First-principles data

formula	symmetry	case	method	adsorption energy of C by r2SCAN [eV]	adsorption energy of CH3 by r2SCAN [eV]	adsorption energy of C less that of CH3 by r2SCAN [eV]
Ca3Ni4As4	Immm	(013) surface	DFT-r2SCAN	3.024	0.27	2.76